- Bi/K co-doped perovskite BaZrO$_{3}$ (1 Bi_Ba + 1 K_Ba per 8 f.u.), lowest arrangement found, stress-free, space group Pm, pseudocubic axes a ≤ b ≤ c: PBEsol on r2SCAN+rVV10 geometries (remark: not checked against measurements) average Born effective charge of Bi along the a axis 4.75 e, ⟨Z*$_{bb}$⟩ of Bi 3.82 e, site-averaged BEC of Bi along c 3.76 e, average Born effective charge of Zr along the a axis 6.08 e, ⟨Z*$_{bb}$⟩ of Zr 5.92 e, site-averaged BEC of Zr along c 5.96 e